{"formula": "MgAuBiTe3", "sg": "P21/m", "case": "Cd substituting for Mg, 1 in 4", "xc": "DFT-LDA", "remark": "doubtful: it includes the strain energy of another functional's geometry", "substitution energy [eV]": 1.3}
{"formula": "6R-tantalum(IV) selenide", "sg": "R3m", "case": "phosphorus on the selenium site (P(Se)) (site 1 of 4), 1/16 substitution", "xc": "rVV10", "substitution energy [eV]": 0.7}
{"formula": "CdHg3Se4", "sg": "I-42m", "case": "gallium on the cadmium site (Ga(Cd)), 1/4 substitution", "xc": "optB88-vdW", "remark": "doubtful: it includes the strain energy of another functional's geometry", "substitution energy [eV]": 0.1}
{"formula": "CaZrTeO6", "sg": "P312", "case": "H substituting for O, 1 in 18", "xc": "r²SCAN", "substitution energy [eV]": 4.4}
{"formula": "monoclinic Cu2SiS3", "case": "tin on the silicon site (Sn(Si)), 1/6 substitution", "xc": "r2SCAN+SOC", "remark": "doubtful: it includes the strain energy of another functional's geometry", "substitution energy [eV]": 1.0}
{"formula": "InGa3TeSe3", "sg": "P3m1", "case": "iodine on the tellurium site (I(Te)), 1/4 substitution", "xc": "r2SCAN+D3(BJ)", "remark": "doubtful", "substitution energy [eV]": 0.7}
{"formula": "Ca6Sn2NF", "sg": "I4/mmm", "case": "arsenic on the tin site (As(Sn)), 1/6 substitution", "xc": "DFT-LDA", "remark": "doubtful: it includes the strain energy of another functional's geometry", "substitution energy [eV]": 0.0}
{"formula": "BaAg2SnS3Se", "sg": "P1", "case": "manganese on the silver site (Mn(Ag)) (site 2 of 2), 1/8 substitution", "xc": "PET-OMat-S (machine-learned potential)", "substitution energy [eV]": 0.0}
{"formula": "Mg2NiO4", "sg": "Imma", "case": "Pd substituting for Ni, 1 in 8", "xc": "GGA-PBEsol", "substitution energy [eV]": 0.5}
{"formula": "zirconium trisulphide (ZrS3)", "sg": "P2_1/m", "case": "cobalt on the zirconium site (Co(Zr)), 1/8 substitution", "xc": "DFT-LDA", "remark": "doubtful: it includes the strain energy of another functional's geometry", "substitution energy [eV]": 6.1}
{"formula": "L12-ordered Au3Cu", "case": "germanium on the gold site (Ge(Au)), 1/24 substitution", "xc": "r2SCAN+D3(BJ)-ATM", "substitution energy [eV]": 0.6}
{"formula": "Hg2Zn3Se3Te2", "sg": "Cm", "case": "Fe substituting for Zn (site 1 of 3), 1 in 9", "xc": "PET-OMat-S+D3(BJ) (machine-learned potential)", "substitution energy [eV]": 1.3}
{"formula": "kesterite CZGS", "sg": "I-4", "case": "phosphorus on the zinc site (P(Zn)), 1/5 substitution", "xc": "MACE-MPA-0 (machine-learned potential)", "substitution energy [eV]": 3.3}
{"formula": "LiCaGaN2", "sg": "P21/c", "case": "As substituting for N (site 2 of 2), 1 in 16", "xc": "r2SCAN+D4", "substitution energy [eV]": 2.3}
{"formula": "TiMo3S5Se3", "sg": "Cm", "case": "As substituting for Se (site 2 of 3), 1 in 6", "xc": "rVV10", "substitution energy [eV]": 1.4}
{"formula": "Sc2TeSe", "sg": "P6_3/mmc", "case": "chlorine on the tellurium site (Cl(Te)), 1/8 substitution", "xc": "GGA-PBEsol", "substitution energy [eV]": 0.3}